Formula & System & Functional & Bond distance of the new H-N bond in the product state [Å] & Bond distance of the new O-Al bond in the product state [Å] \\
\hline
bare AlN(10-10) & reaction MeOH → OMe* + H* (dissociative adsorption), 0.93 nm² cell & r²SCAN+rVV10 & 1.02 & 1.71 \\